DFT results

With DFT-PBEsol, we obtain for intermetallic Ti3Ta13Hg4 [Pmm2] an energy of formation of 0.0 eV per atom.
With r2SCAN+rVV10, we obtain for MgNiF6 [R-3] an energy of formation of -2.5 eV per atom.
With DFT-r2SCAN, we obtain for Sr2Ti2As2OF2 [I4/mmm] an energy of formation of -2.6 eV per atom.
Calculations on the cesium thorium iridium germanide CsThIr4Ge4 [P4/mmm] with DFT-r2SCAN yield an energy of formation of -0.5 eV per atom.
Calculations on ScAl(BO3)2 [R-3] with DFT-HSE06 yield an energy of formation of -3.0 eV per atom.
Calculations on the barium antimonide BaSb3 [C2/m] with r2SCAN+rVV10 yield an energy of formation of -0.7 eV per atom.
Calculations on the bismuth gold sulfide BiAuS2 [P3121] with r2SCAN+rVV10 yield an energy of formation of -0.3 eV per atom.
With r2SCAN+U, we obtain for the cesium vanadium fluoride CsVF3 [P63/mmc] an energy of formation of -3.0 eV per atom.
Calculations on Li4CdGe2TeS6 [Cc] with r2SCAN+rVV10 yield an energy of formation of -1.0 eV per atom.
Calculations on intermetallic ZrPtIn [P-62c] with DFT-r2SCAN yield an energy of formation of -0.9 eV per atom.
With DFT-r2SCAN, we obtain for Heusler Ru2FeSn an energy of formation of -0.1 eV per atom.
Calculations on the niobium thallium carbide Nb7Tl2C6 [P-3m1] with DFT-r2SCAN yield an energy of formation of -0.5 eV per atom.
Calculations on AlF2 [Imma] with DFT-r2SCAN yield an energy of formation of -3.2 eV per atom.
With DFT-r2SCAN, we obtain for the nickel gallium tin boride Ni20GaSn2B6 [Fm-3m] an energy of formation of -0.3 eV per atom.
With r2SCANh, we obtain for Tb4As2Se3 [Cm] an energy of formation of -2.1 eV per atom.
Calculations on LiSn4Se4S4 [F-43m] with DFT-r2SCAN yield an energy of formation of -0.6 eV per atom.